Calculated properties

Task: estimate the rVV10 result for C$_{6}$H$_{8}$B$_{2}$O$_{4}$ (P$\bar{1}$) (+2.4% biaxial strain in the (010) plane, other dimensions held) (remark: doubtful).
Answer: hole effective mass m$_{h}$* harmonically averaged over directions 1.817 m0

Q: What does DFT-HSE06 give for GaCu$_{2}$AgTe$_{4}$ (I$\bar{4}$2m) (-1% biaxial strain in the (001) plane)?
A: The calculated VBM–CBM gap is 0.00 eV.